Calculated properties

CuMn₅S₈ [I4̄m2, No. 119] by PBEsol => DOS near EF (about ±0.4 eV) 0.669 states/eV per atom, spin polarization near the Fermi level -31.60 %, largest atomic spin magnetic moment 3.306 μB
Y5NiSe4 [I4/m], (001) surface, 11.4 Å film by MACE-MPA-0 (machine-learned potential) => surface energy 0.58 J/m^2
BaAg₅Ga₂ [Immm, No. 71], (0 1 0) slab, 3.8 Å film by WC => work function 3.49 eV
W₂S₃Te [P2/m, No. 10], free-standing 2D crystal, 2 layers by HISS => electron effective mass 0.53 m0
TiAgCuAl₉ [P4mm, No. 99], neutral Ag_{Al} (next to 8 Al and 4 Ti), 24-atom cell by r²SCAN+SOC => DOS near EF (about ±0.4 eV) 0.417 states/eV per atom
Mg₃AlB₈ [P6/mmm, No. 191], neutral V_{Al}, 48-atom cell by r2SCAN => mean outward relaxation of the nearest neighbours around the defect -0.026 Å, displacement d_max of the most displaced host atom 0.096 Å
RuAg₆IrPd [Imm2, No. 44] by PBEsol => mean interatomic distance between iridium and its 12 nearest neighbouring atoms 2.810 Å
2H-tungsten disulfide, Rh_{W}, 1 in 8 by r²SCAN+rVV10 (remark: doubtful: the moment doesn't fit the electron count, so bands are partly filled on this k-mesh) => total magnetization of the cell 2.309 μB, largest atomic spin magnetic moment 0.703 μB
HgO [P3221], Se substituting for O, 1 in 12 by r²SCAN+D3(BJ) => substitution energy E_sub 0.97 eV
TiNb₄ [C2/m, No. 12] by PBEsol => DOS near EF (about ±0.2 eV) 1.496 states/eV per atom
NpB₁₂ (neptunium dodecaboride) [Fm3̄m, No. 225], (0 0 1) slab, 7.4 Å film by PBEsol+SOC (remark: doubtful) => magnetic moment 0.16 μ_B/atom
SrCuNiP₂ [I4̄m2, No. 119], Co_{Ni}, 1 in 5 by mBEEF => DOS near EF (about ±0.4 eV) 0.375 states/eV per atom
Zn₄As₅P₃ [P1, No. 1] by PET-OMat-S+D3(BJ) (machine-learned potential) => atomic volume 21.9 Å³/atom
MgTiZn₂ [Fm3̄m, No. 225], (1 1 0) slab, 8.9 Å film by HSE06 => computed E_gap 0.00 eV
BaAu₂O₂ [I4₁/amd, No. 141], neutral Baᵢ, 30-atom cell, from the pure elements by PBEsol (remark: doubtful: two programs disagree under PBEsol) => E_form -0.07 eV
Co₂AuS₄ [I4₁/amd, No. 141], Cu_{Au}, 1 in 4 by LDA (remark: doubtful: it includes the strain energy of another functional's geometry) => substitution energy E_sub -0.64 eV